| formula | space group | system | theory | remark | result |
|---|---|---|---|---|---|
| wurtzite AlN | P63mc | C on Al's site, charge +1, C3v symmetry, atom: the defect's C, with 4 N as neighbours | r2SCAN | - | on-site IFC along the stiffest principal axis (rest of the lattice fixed) 23.3 eV/Å²; self-force constant along the middle principal axis with the rest of the lattice frozen 21.8 eV/Å²; lowest eigenvalue of the single-atom Hessian (all other atoms frozen) 21.8 eV/Å² |
| CF on an otherwise clean Ru(0001) surface | - | coverage 0.99 per nm², intact | r2SCAN+rVV10 | this method missed its lab check | Ead (negative values indicate attraction to the surface) -5.52 eV |
| 2H-molybdenum(IV) selenide | - | Al interstitial defect (Al_i) | HSE06 | a lower state may be missing; this method missed its lab check | (+2/+1) thermodynamic transition level above the valence band edge 0.38 eV; (+2/+1) thermodynamic transition level below the conduction band edge 1.04 eV |
| diamond cubic elemental silicon | - | Zn–F defect pair (Zn_Si–F_i), charge 0, Cs symmetry | PBEsol at r2SCAN's lattice | - | d(F–Si) at the defect (64-atom host supercell, 1 k-point) 1.666 angstrom |
| gaseous Ta(SH) | - | name: (sulfanyl)tantalum | B2GP-PLYP-D3(BJ)//ωB97X-D3(BJ) | the singlet is spin-contaminated, so the true gap is probably about twice this; a ground state's spin is unsure; spin-contaminated | Eel(S = 0) − Eel(S = 1) 0.32 eV |
| gaseous Zr(NMe2)2 | - | name: bis(dimethylamido)zirconium | r2SCAN-D4//ωB97X-D3(BJ) | not checked against measurements | first VDE of the corresponding monoanion 0.35 eV |
| polar orthorhombic (Pca21) Hf0.5Zr0.5O2 with Ce on 6.25% of the cation sites | - | (001) film at -1% biaxial strain, one quasi-random Hf15Zr15Ce2O64 cell, uniform polarization reversal with the polar and spacer layers swapping roles | PBEsol | the same calculation in r2SCAN+rVV10 missed its lab check; real films switch at far lower fields | Ec,int from the path's maximum slope, forward direction 12.2 MV/cm; intrinsic Ec from the steepest slope of the path (backward) 12.1 MV/cm |
| CNH dissociation into NH and atomic C on the Al-terminated (001) surface of θ-CuAl2 | - | - | rev-vdW-DF2 | this method missed its lab check | energy barrier for the surface reaction from the adsorbed initial state 0.99 eV |
| a-Si3N4 with 4.3 NH2/nm² and 4.3 NH/nm² | - | methanesulfonic acid adsorbed, 1.16 nm² cell, gas at 10 Pa | transition-state theory on HSE06-D3(BJ)//r2SCAN+rVV10 | not checked against measurements; one patch of a glass that a learned potential made; the slab has a lower form | base-10 logarithm of the equilibrium fractional coverage of the intact adsorbate at 250 °C, without reactions -2.3 |
| ordered Hf0.5Zr0.5O2 | Pc | O vacancy (V_O), an ordered alloy, in its lowest form at each charge | HSE06 | the supercell may bias an open shell's anisotropy; its two charges lie on unlike sites or axes; not checked against measurements | Fermi level above EV at which the stable charge state changes between +1 and 0, for a hydrostatic volume change of -1.5% 3.839 eV; Fermi level above EV at which the stable charge state changes between +1 and 0, for a hydrostatic volume change of +1.5% 3.878 eV; CTL (+1/0) referenced to the valence band edge, -2% in-plane biaxial strain on (001) 3.906 eV; CTL (+1/0) referenced to the valence band edge, +2% in-plane biaxial strain on (001) 3.820 eV; thermodynamic transition level ε(+1/0) relative to the valence band maximum, uniaxial stress along [100] giving -1% strain 3.843 eV; thermodynamic transition level ε(+1/0) relative to the valence band maximum, uniaxial stress along [100] giving +1% strain 3.870 eV |
| one Sc atom on free-standing pristine monolayer 1T-ZrS2 | - | - | HSE06+rVV10 on r2SCAN+rVV10 geometries | not checked against measurements; assumes that the spin changes freely | cross-layer diffusion barrier starting at the landing site 2.79 eV |
| SiCl3CH2CHCH2* on Si-terminated IrSi(011) (setting with b < a < c) | - | - | r2SCAN+rVV10//rev-vdW-DF2 | the same calculation in rev-vdW-DF2 missed its lab check | adsorption energy, with more negative values meaning stronger binding -1.60 eV; ΔE_form (ref. CH4(g), SiH4(g), HCl(g), H2(g)) -0.94 eV |